| Compound | Space group | Functional | Density of states within about 0.2 eV of the Fermi level [states/eV per atom] |
|---|---|---|---|
| MoNb₃N₄ | Pmm2, no. 25 | DFT (PBE) | 0.278 |